Computed values

- α-Al<sub>2</sub>O<sub>3</sub>, aluminum-site calcium neighboring aluminum-site zirconium, charge +2, spin 1, about C1 symmetry, nucleus: Zr with 6 O at 2.00 to 2.10 Å, part of the defect, 5.35 Å from the atom with the most spin: DD-PBE0 on HSE06 geometries (remark: the isotropic part is numerically unsure by about 3 MHz; the isotropic part lacks core polarization) isotropic hyperfine parameter a for zirconium-91 0.05 MHz
- monoclinic ZrO<sub>2</sub>, zirconium-site hafnium neighboring zirconium-site magnesium, charge -1, spin 1/2, about C1 symmetry, nucleus: Zr with 7 O at 2.03 to 2.25 Å, 2.2 Å from the atom with the most spin: DD-PBE0 on HSE06 geometries (remark: this charge is never the stable one; the isotropic part is numerically unsure by about 3 MHz; the isotropic part lacks core polarization) isotropic hyperfine parameter a for zirconium-91 10.8 MHz
- low quartz (SiO<sub>2</sub>), silicon-site zirconium neighboring copper at an interstitial site, charge 0, spin 1/2, about C1 symmetry, nucleus: Zr with 4 O at 1.93 to 2.00 Å and 1 Cu at 2.61 Å, part of the defect, 2.61 Å from the atom with the most spin: PBEsol on HSE06 geometries (remark: hardly checked against measurements for such a metal; this charge is never the stable one; the isotropic part is numerically unsure by about 3 MHz; the isotropic part lacks core polarization) isotropic hyperfine parameter a for zirconium-91 -145 MHz
- HfZrO<sub>4</sub> (Pc, No. 7), oxygen-site fluorine neighboring zirconium-site lanthanum, polar orthorhombic phase, Hf and Zr in alternate (001) planes, charge -1, spin 1/2, on the O site with 1 Hf and 2 Zr at a mean 2.11 Å, about C1 symmetry, nucleus: Zr with 6 O at 2.11 to 2.42 Å and 1 F at 2.17 Å, with the most spin: PBEsol on HSE06 geometries (remark: hardly checked against measurements for such a metal; this charge is never the stable one; much of the isotropic part may be the PAW potential's error; the isotropic part is numerically unsure by about 3 MHz; the orbital term is left out, and may be large; the isotropic part lacks core polarization) isotropic hyperfine parameter a for zirconium-91 53.7 MHz